Computed values

- BiAsF$_{10}$ (space group P4/m): PBE+D3(BJ) (remark: doubtful: the cell and its end members may not have kept one structure) energy of mixing from BiF5 and AsF5 in the I4/m structure 31.62 meV/atom